Computed values

Within rVV10, U3Si2C2 (I4/mmm) is found to have a DOS near EF (about ±0.4 eV) of 1.425 states/eV per atom, a spin polarization near EF of 46.06 % and a maximum spin magnetic moment on a single atom of 1.315 μB.
Within LDA, the SnAlBaH(11-20) surface (P3m1) (11.4 Å slab) is found to have an electron affinity (EA) of 3.7 eV.
Ga2MgS2Te2 (P1) was studied in PBEsol, where its hole eff. mass (directional harmonic avg.) equals 0.856 mₑ, its GH equals 17.11 GPa, its Hill Young's modulus EH equals 43.85 GPa, its maximum phonon frequency at Γ (simulation cell) equals 342.8 cm-1, its Poisson's ratio (Voigt–Reuss–Hill average) equals 0.281 and its longitudinal sound velocity vl (polycrystalline) equals 3.615 km s⁻¹.
A sheet of SnI2 (C2/m) (1 layer) was studied in MGGAC, where its electron affinity (EA) equals 3.5 eV.
Within PBEsol, a neutral vacant tellurium site (site 2 of 7) in SnGe7SeTe7 (P1) (calculated in a cell of 32 atoms) (remark: doubtful: a label or description may not fit the structure that was computed) is found to have an average outward breathing displacement of the defect's nearest neighbours of -0.571 Å.
the CuPtLa2Ge4(010) surface (Amm2) (6.5 Å slab) was studied in r2SCAN, where its average nearest-neighbor distance ⟨dNN⟩ equals 2.604 Å, its film thickness measured between the outermost atomic centers equals 4.821 Å and its shortest interatomic distance d_min equals 2.395 Å.
Within HSE06, a neutral oxygen interstitial in ZnHgSe2 (P-4m2) (calculated in a cell of 32 atoms) is found to have a calculated largest eigenvalue gap in the neighborhood of the Fermi level of 0.927 eV and a calculated gap between the highest occupied and lowest unoccupied levels of 0.927 eV.
A neutral Ru vacancy in MgRuAs (P-62m) (54-atom cell) was studied in r2SCAN, where its DOS near EF (about ±0.4 eV) equals 0.478 states/eV per atom.